We ran r²SCAN on Al-site S at the Σ11 (113) symmetric grain boundary ([1-10] tilt axis) of L12-type Al3Sc (Al-site substitution, d = 2.6 Å from the GB plane, GB area per solute 1.11 nm²) (remark: not checked against measurements) and found that its segregation energy from a substitutional site in bulk Al3Sc (negative if bound) is -0.61 eV.